- NaMoO2 (space group R-3m): TPSS (remark: doubtful: it includes the strain energy of another functional's geometry) E_form -1.69 eV atom⁻¹
- Zr6C5 (space group C2/m): LDA (remark: doubtful: it includes the strain energy of another functional's geometry) E_form -0.89 eV atom⁻¹
- Ga2Al3Sb4As (space group R3m): PET-OMAD-S (machine-learned potential) E_form -0.16 eV atom⁻¹
- Cd2BiNTe6 (space group P31m): MACE-MPA-0 (machine-learned potential) E_form 0.13 eV atom⁻¹
- Lu2MnGa8 (space group P4/mmm): PBE E_form -0.38 eV atom⁻¹
- BaCa2PbSe (space group P4/mmm): WC E_form -0.99 eV atom⁻¹
- Cr2NiZn (space group P4/mmm): PBEsol (remark: not the ground state) E_form 0.37 eV atom⁻¹
- Sc3TiN4 (space group Pm-3m): r2SCAN E_form -2.12 eV atom⁻¹
- Ba2LaRuO6 (space group P-1): MACE-MPA-0 (machine-learned potential) E_form -2.52 eV atom⁻¹
- Li2V3GaO8 (space group P2/c): PBE+U E_form -2.45 eV atom⁻¹
- PbZnS2 (space group R-3m): AM05 E_form -0.50 eV atom⁻¹
- Mn3ZnC (space group Pm-3m), ferromagnetic: rSCAN (remark: doubtful: it includes the strain energy of another functional's geometry) E_form -0.07 eV atom⁻¹